Calculated properties

Mg and Si co-doped wurtzite AlN (16.7% and 16.7% of cation sites, respectively), (0001) film, +3% biaxial strain, one Al32Mg8Si8N48 SQS, single-domain
functional: r2SCAN+rVV10
remark: not checked against measurements
piezoelectric constant e33: 2.09 C/m²
piezoelectric constant e31: -0.41 C/m²
piezoelectric constant e15: -0.10 C/m²
piezoelectric constant e31,f of a clamped film: -1.23 C/m²